First-principles data

PBEsol run on trigonal Au₇Cu₂ in #162, palladium substituting for gold (next to 6 Au and 6 Cu), 1 out of 21 (remark: doubtful) finished: ΔE_sub = -0.38 eV
HSE06 run on monoclinic CuGe₂P₃(010) in #9, film 17.0 angstroms in thickness finished: electron affinity = 4.74 eV